First-principles data

* FrKGaAgCl6 in F-43m: PET-MAD-S 1.6 (machine-learned potential) VRH shear modulus G 15.74 GPa, Young's modulus (Voigt–Reuss–Hill average) 40.82 GPa, elastic tensor component C11 56.54 GPa, elastic tensor component C12 21.86 GPa, elastic tensor component C44 14.76 GPa, Poisson's ratio (Voigt–Reuss–Hill average) 0.296
* LaRuVSi2 in I-4m2: PET-OMat-S (machine-learned potential) VRH shear modulus G 14.40 GPa, Young's modulus (Voigt–Reuss–Hill average) 41.48 GPa, elastic tensor component C11 172.9 GPa, elastic tensor component C12 85.95 GPa, elastic tensor component C13 88.50 GPa, elastic tensor component C33 174.6 GPa
* Hg7S2Te5 in R3m: MACE-MPA-0 (machine-learned potential) VRH shear modulus G 13.68 GPa, Young's modulus (Voigt–Reuss–Hill average) 36.55 GPa, elastic tensor component C11 59.37 GPa, elastic tensor component C12 28.43 GPa, elastic tensor component C13 22.87 GPa, elastic tensor component C33 66.65 GPa
* TiMn2B4 in Immm: PET-OMat-S (machine-learned potential) VRH shear modulus G 196.7 GPa, Young's modulus (Voigt–Reuss–Hill average) 472.6 GPa, Poisson's ratio (Voigt–Reuss–Hill average) 0.201, longitudinal sound velocity vl (polycrystalline) 9.664 km/s, polycrystalline transverse sound velocity 5.910 km/s, θD from the mean sound velocity 953.3 K
* Zr2N2BrI in Pmm2: r2SCAN+D3(BJ) VRH shear modulus G 29.08 GPa, Young's modulus (Voigt–Reuss–Hill average) 70.86 GPa, Poisson's ratio (Voigt–Reuss–Hill average) 0.218
* Ba3FeNb2O9 in P-3m1: PET-OMat-S (machine-learned potential) VRH shear modulus G 54.35 GPa, Young's modulus (Voigt–Reuss–Hill average) 140.4 GPa, elastic tensor component C11 201.4 GPa, elastic tensor component C12 73.68 GPa, elastic tensor component C13 60.79 GPa, elastic tensor component C33 216.1 GPa
* MnRh2Al4 in R-3m: PET-OMat-S (machine-learned potential) VRH shear modulus G 66.30 GPa, Young's modulus (Voigt–Reuss–Hill average) 171.8 GPa, elastic tensor component C11 253.9 GPa, elastic tensor component C12 111.3 GPa, elastic tensor component C13 75.28 GPa, elastic tensor component C33 237.1 GPa
* ordered Ta1.5Nb1.5Pt in Pmm2: PET-OMat-S (machine-learned potential) VRH shear modulus G 92.27 GPa, Young's modulus (Voigt–Reuss–Hill average) 239.9 GPa, Poisson's ratio (Voigt–Reuss–Hill average) 0.300, longitudinal sound velocity vl (polycrystalline) 4.741 km/s, polycrystalline transverse sound velocity 2.535 km/s, θD from the mean sound velocity 324.6 K
* CoAg2 in I4/mmm: MACE-MPA-0 (machine-learned potential) VRH shear modulus G 38.97 GPa, Young's modulus (Voigt–Reuss–Hill average) 104.3 GPa, elastic tensor component C11 199.4 GPa, elastic tensor component C12 54.95 GPa, elastic tensor component C13 86.97 GPa, elastic tensor component C33 123.1 GPa
* Y2Au2ZnHg2 in P-1, P-1 ordering, 75% unlike pairs: PET-MAD-S 1.6 (machine-learned potential) VRH shear modulus G 23.81 GPa, Young's modulus (Voigt–Reuss–Hill average) 64.99 GPa, max. Γ phonon freq. (computed cell) 179.7 cm^-1, Poisson's ratio (Voigt–Reuss–Hill average) 0.365, longitudinal sound velocity vl (polycrystalline) 3.139 km/s, polycrystalline transverse sound velocity 1.447 km/s
* C2H8CdI2N4Te2 in P21/c: SevenNet-l3i5+D3(BJ) (machine-learned potential) VRH shear modulus G 4.20 GPa, Young's modulus (Voigt–Reuss–Hill average) 11.13 GPa, Poisson's ratio (Voigt–Reuss–Hill average) 0.324, longitudinal sound velocity vl (polycrystalline) 2.098 km/s, polycrystalline transverse sound velocity 1.070 km/s, θD from the mean sound velocity 139.1 K
* AuAg in I41/amd, started as I41/amd: PET-OMat-S (machine-learned potential) VRH shear modulus G 23.53 GPa, Young's modulus (Voigt–Reuss–Hill average) 65.94 GPa, elastic tensor component C11 130.3 GPa, elastic tensor component C12 100.0 GPa, elastic tensor component C13 103.0 GPa, elastic tensor component C33 130.1 GPa
* MnMoP2 in P6_3/mmc: HSE (remark: doubtful) VRH shear modulus G 67.07 GPa, Young's modulus (Voigt–Reuss–Hill average) 171.3 GPa, elastic tensor component C11 204.2 GPa, elastic tensor component C12 85.06 GPa, elastic tensor component C13 93.30 GPa, elastic tensor component C33 199.5 GPa
* Ba2AlNbO6 in Fm-3m: SevenNet-l3i5+D3(BJ) (machine-learned potential) VRH shear modulus G 91.87 GPa, Young's modulus (Voigt–Reuss–Hill average) 232.8 GPa, elastic tensor component C11 249.3 GPa, elastic tensor component C12 125.1 GPa, elastic tensor component C44 119.5 GPa, Poisson's ratio (Voigt–Reuss–Hill average) 0.267
* MgNi2Al in P63/mmc: MACE-MPA-0 (machine-learned potential) VRH shear modulus G 52.68 GPa, Young's modulus (Voigt–Reuss–Hill average) 135.1 GPa, total energy with respect to the P4/mmm structure 75.32 meV/atom, Poisson's ratio (Voigt–Reuss–Hill average) 0.282, longitudinal sound velocity vl (polycrystalline) 5.918 km/s, polycrystalline transverse sound velocity 3.259 km/s
* La2Au6Zn in P-3m1: PET-MAD-S 1.6 (machine-learned potential) VRH shear modulus G 12.61 GPa, Young's modulus (Voigt–Reuss–Hill average) 36.20 GPa, elastic tensor component C11 107.0 GPa, elastic tensor component C12 77.76 GPa, elastic tensor component C13 88.32 GPa, elastic tensor component C33 129.9 GPa
* IrNi2Si6 in I4/mmm: MACE-MPA-0 (machine-learned potential) VRH shear modulus G 45.21 GPa, Young's modulus (Voigt–Reuss–Hill average) 124.8 GPa, elastic tensor component C11 231.2 GPa, elastic tensor component C12 132.1 GPa, elastic tensor component C13 152.3 GPa, elastic tensor component C33 224.3 GPa
* HfTiZr2O2 in Cm: MACE-MPA-0 (machine-learned potential) VRH shear modulus G 74.68 GPa, Young's modulus (Voigt–Reuss–Hill average) 196.4 GPa, max. Γ phonon freq. (computed cell) 375.9 cm^-1, energy per atom referenced to the Pm-ordered phase with 46% unlike pairs -0.206 meV/atom, Poisson's ratio (Voigt–Reuss–Hill average) 0.315, longitudinal sound velocity vl (polycrystalline) 5.838 km/s
* Pd12CoSn3 in P4/mmm: MACE-MPA-0 (machine-learned potential) VRH shear modulus G 55.60 GPa, Young's modulus (Voigt–Reuss–Hill average) 148.2 GPa, elastic tensor component C11 200.1 GPa, elastic tensor component C12 120.0 GPa, elastic tensor component C13 123.8 GPa, elastic tensor component C33 194.8 GPa
* ordered Hg0.2Mg0.8O in I4/mmm: MACE-MPA-0 (machine-learned potential) VRH shear modulus G 63.09 GPa, Young's modulus (Voigt–Reuss–Hill average) 160.5 GPa, elastic tensor component C11 262.0 GPa, elastic tensor component C12 68.51 GPa, elastic tensor component C13 72.88 GPa, elastic tensor component C33 143.4 GPa
* Ni8Al in I4/mmm: EAM (force field) VRH shear modulus G 70.04 GPa, Young's modulus (Voigt–Reuss–Hill average) 182.8 GPa, elastic tensor component C11 266.7 GPa, elastic tensor component C12 71.39 GPa, elastic tensor component C13 128.8 GPa, elastic tensor component C33 211.8 GPa
* NbTaV2C4 in C2/m: PET-OMat-S (machine-learned potential) VRH shear modulus G 177.1 GPa, Young's modulus (Voigt–Reuss–Hill average) 439.1 GPa, Poisson's ratio (Voigt–Reuss–Hill average) 0.240, longitudinal sound velocity vl (polycrystalline) 7.753 km/s, polycrystalline transverse sound velocity 4.535 km/s, θD from the mean sound velocity 690.0 K
* CrP2 in P63/mmc: GGA-PBEsol VRH shear modulus G 74.68 GPa, Young's modulus (Voigt–Reuss–Hill average) 192.5 GPa, elastic tensor component C11 185.6 GPa, elastic tensor component C12 106.1 GPa, elastic tensor component C13 98.76 GPa
* Fe3Pd8 in C2/m: SevenNet-l3i5 (machine-learned potential) VRH shear modulus G 41.62 GPa, Young's modulus (Voigt–Reuss–Hill average) 114.4 GPa, Poisson's ratio (Voigt–Reuss–Hill average) 0.374, longitudinal sound velocity vl (polycrystalline) 4.438 km/s, polycrystalline transverse sound velocity 1.989 km/s, θD from the mean sound velocity 273.2 K
* FePt6Pd in Pmm2: EAM (force field) VRH shear modulus G 61.35 GPa, Young's modulus (Voigt–Reuss–Hill average) 169.8 GPa, Poisson's ratio (Voigt–Reuss–Hill average) 0.384, longitudinal sound velocity vl (polycrystalline) 4.141 km/s, polycrystalline transverse sound velocity 1.799 km/s, θD from the mean sound velocity 247.6 K
* TaW7 in P4/mmm: PET-MAD-S 1.6 (machine-learned potential) VRH shear modulus G 118.7 GPa, Young's modulus (Voigt–Reuss–Hill average) 302.0 GPa, elastic tensor component C11 378.6 GPa, elastic tensor component C12 144.1 GPa, elastic tensor component C13 142.0 GPa, elastic tensor component C33 376.4 GPa
* Zr2HfCu3 in P4/mmm: PET-OMat-S (machine-learned potential) VRH shear modulus G 25.03 GPa, Young's modulus (Voigt–Reuss–Hill average) 70.04 GPa, elastic tensor component C11 130.3 GPa, elastic tensor component C12 109.1 GPa, elastic tensor component C13 109.4 GPa, elastic tensor component C33 128.5 GPa
* TiCo2PtAl2 in Amm2: PET-OMat-S (machine-learned potential) VRH shear modulus G 60.84 GPa, Young's modulus (Voigt–Reuss–Hill average) 162.2 GPa, Poisson's ratio (Voigt–Reuss–Hill average) 0.333, longitudinal sound velocity vl (polycrystalline) 5.314 km/s, polycrystalline transverse sound velocity 2.659 km/s, θD from the mean sound velocity 374.4 K
* Mg2Cu5O7 in Imm2: PET-OMat-S (machine-learned potential) (remark: doubtful: it relaxed to a cell whose proportions differ from the given one's by over 8%) VRH shear modulus G 18.57 GPa, Young's modulus (Voigt–Reuss–Hill average) 53.12 GPa, Poisson's ratio (Voigt–Reuss–Hill average) 0.431, longitudinal sound velocity vl (polycrystalline) 5.628 km/s, polycrystalline transverse sound velocity 1.964 km/s, θD from the mean sound velocity 292.1 K
* Ni5Al2In in Cmmm: PET-OMat-S (machine-learned potential) VRH shear modulus G 67.53 GPa, Young's modulus (Voigt–Reuss–Hill average) 176.9 GPa, Poisson's ratio (Voigt–Reuss–Hill average) 0.310, longitudinal sound velocity vl (polycrystalline) 5.665 km/s, polycrystalline transverse sound velocity 2.975 km/s, θD from the mean sound velocity 426.0 K
* MgTiP2O8 in C2/m: MACE-MPA-0 (machine-learned potential) VRH shear modulus G 58.69 GPa, Young's modulus (Voigt–Reuss–Hill average) 139.1 GPa, Poisson's ratio (Voigt–Reuss–Hill average) 0.185, longitudinal sound velocity vl (polycrystalline) 6.934 km/s, polycrystalline transverse sound velocity 4.310 km/s, θD from the mean sound velocity 627.0 K
* BaSrIrZn6 in P3m1: PET-OMat-S (machine-learned potential) (remark: doubtful: it relaxed to a cell whose proportions differ from the given one's by over 8%) VRH shear modulus G 8.73 GPa, Young's modulus (Voigt–Reuss–Hill average) 24.24 GPa, elastic tensor component C11 49.54 GPa, elastic tensor component C12 19.92 GPa, elastic tensor component C13 34.81 GPa, elastic tensor component C33 62.36 GPa